{"formula": "tetragonal ZrSiO4", "sg": "I41/amd", "case": "H_{O} center", "xc": "HSE06", "remark": "this charge state isn't settled", "shortest H–Zr separation, defect charge -2 [Å]": 1.87, "off-center distance of the H dopant, charge state -2 [Å]": 1.05, "shortest H–Si separation, defect charge -3 [Å]": 1.79, "off-center distance of the H dopant, charge state -3 [Å]": 1.07}